Simulation summary

[r²SCAN+rVV10] YSnTe3 [C2/m]: states at the Fermi level per eV per atom of its element (Y 4d) = 0.044, states at the Fermi level per eV per atom of its element (Sn 5s) = 0.043, states at the Fermi level per eV per atom of its element (Sn 5p) = 0.029, states at the Fermi level per eV per atom of its element (Te 5s) = 0.002, states at the Fermi level per eV per atom of its element (Te 5p) = 0.057
[r²SCAN+rVV10] monoclinic Cs₂MgU₂S₆ [C2/m]: sizes of spin moments (with spin-orbit coupling, U) = 1.78 μB, net spin moment (with spin-orbit coupling) = 3.76 μB per formula unit
[DFT-r2SCAN] tetragonal CaPd₈Pt₄ [I4/mmm]: volume = 16.6 Å³ per atom
[DFT-r2SCAN] orthorhombic ScCu₅Ga₇ [Imm2]: unscreened plasma energy of free electrons = 4.96 eV, least unscreened plasma energy over polarisations = 4.74 eV, lowest plasmon = 14.99 eV, plasmonic quality −ε1/ε2 at 633 nm = 0.15, sunlight absorbed by an opaque piece = 33 %, daylight through a 10 nm film = 12 %
[r²SCAN+rVV10 shifted to the HSE06 gap] triclinic C₁₁H₁₅N₅O₃ [P1̄]: onset of direct absorption at 1 per μm = 3.89 eV, calculated onset above band gap = 0.00 eV, onset of direct absorption at 10 per μm = 3.90 eV, direct absorption at 589 nm = 0.00 per μm, efficiency of an ideal solar cell 0.5 μm thick by direct absorption = 0.1 %
[DFT-r2SCAN] orthorhombic RbPbIF₂ [Cmcm]: energy of formation = -2.24 eV per atom
[DFT-HSE06] BaAl2GeO6 [C2/c]: calculated least direct gap = 5.98 eV, calculated band gap with spin-orbit coupling = 5.85 eV
[DFT-r2SCAN] Hf2Ru5GeB2 [P4/mbm]: colour CIELAB (L*) = 73, colour CIELAB (a*) = 1, colour CIELAB (b*) = -3, colour CIELAB (C*) = 3
[DFT-HSE06] C14H18Br2N2Pd [P-1]: calculated least direct gap = 3.76 eV, calculated band gap with spin-orbit coupling = 3.63 eV
[r²SCAN+U] MnTeO4 [P21/c]: bulk modulus = 146 GPa
[DFT-r2SCAN] hexagonal Eu₃MnAlS₇ [P6₃]: plasma frequency = 0.44 eV, rms Fermi velocity = 0.40 ×10⁵ m/s, resistivity times mean free path = 113 ×10⁻¹⁶ Ω m², lowest plasma frequency = 0.38 eV, highest plasma frequency = 0.47 eV, resistivity times mean free path along best axis = 103 ×10⁻¹⁶ Ω m²
[r²SCAN+rVV10] triclinic C₁₂H₈CuIN₄ [P1̄]: mean Bader basin volume (Cu) = 14.2 Å³, mean Bader basin volume (C) = 10.2 Å³, mean Bader basin volume (N) = 17.7 Å³, mean Bader basin volume (H) = 6.0 Å³, mean Bader basin volume (I) = 48.0 Å³
[GW (G0W0@HSE06)] cubic ordered In₀.₁₂₅Ga₀.₈₇₅Sb [F4̄3m]: quasiparticle weight at valence top = 0.78, quasiparticle weight at conduction bottom = 0.78, calculated band gap with spin-orbit coupling = 0.49 eV
[r²SCAN+rVV10] triclinic C₂₂H₁₆N₂ [P1̄]: energy above hull = 296 meV/atom, cohesive energy = 5.27 eV/atom, density = 1.30 g/cm³
[DFT-r2SCAN] monoclinic RbCrIO₆ [C2]: distance to the next valence band of its spin = 0.23 eV
[DFT-HSE06] trigonal Lu₃BiSe₂ [P3̄m1]: calculated band gap with spin-orbit coupling = 0.00 eV
[r²SCAN+U] tetragonal Nb₂VO₆ [P4₂/mnm]: mean spins with what they induce (V) = 3 μB
[r²SCAN+U+rVV10] tetragonal Cs₂MoBrCl₅ [I4mm]: mean electron mass = 3.00 electron masses
[DFT-r2SCAN] cubic Cs₂TlRuF₆ [Fm3̄m]: calculated band gap = 0.84 eV
[r²SCAN+U+rVV10] C3H7MnNO6 [Pna21]: electron density of states mass = 5.7 m_e, effective density of conduction states at 300 K = 3.4e+20 per cm³, distance to the next conduction band of its spin = 0.00 eV, hole density of states mass = 30 m_e, effective density of valence states at 300 K = 4.1e+21 per cm³, distance to the next valence band of its spin = 0.00 eV
[DFT-r2SCAN] anti-B-sesquioxide-type Mg₃N₂: bulk modulus = 122 GPa
[r²SCAN+rVV10] CoMn5Se12 [C2/m]: nearest neighbours (Co–Se) = 2.39 Å, nearest neighbours (Mn–Se) = 2.47 Å
[DFT-r2SCAN] tetragonal Ba₂Pd₄GaSn₃ [P4̄m2]: density = 7.85 g/cm³
[r²SCAN+rVV10] monoclinic Tl₃ErSc₂Se₆ [C2/m]: mean electron mass = 1.10 electron masses